Compound	Space group	Method	Mean distance between the aluminum site and the 5 closest atoms [Å]
intermetallic LaAg3Al	Cm	GGA-PBEsol	2.701
lutetium orthoaluminate	P21/m	r2SCAN meta-GGA	1.849
Ba2Al2O5	C2/m	r2SCAN meta-GGA	1.865